Within HSE06 on r2SCAN+rVV10 geometries, a freestanding anatase-phase (I41/amd) TiO$_{2}$ nanosheet with (101) faces and 4 cation layers (in-plane lattice: relaxed, reference area: as cut, surfaces: bare) (remark: not checked against measurements; these methods wrongly put other TiO2 phases below rutile) is found to have an energy relative to bulk rutile (P42/mnm) of 79.2 meV per cation and a ΔE$_{bulk}$ of the parent crystal vs. rutile (P42/mnm) of -91.7 meV per cation.